With r2SCAN+rVV10 on rescaled PBEsol geometries, we obtain for brittle cleavage along a (0001) sheet of Si solutes occupying Co lattice sites in cobalt metal (Co) (P6_3/mmc, #194) (Si coverage 4.78 atoms nm⁻² or 1 per 4 primitive 1×1 cells, no net cell charge, cleavage through a 1.98 Å interlayer gap) (remark: the same calculation in PBEsol missed its lab check) a segregation energy per Si atom from the bulk to the relaxed fracture surface (negative for an embrittler) of -0.61 eV and a relative shift of the relaxed separation work from the pure-crystal value of -9.1 %.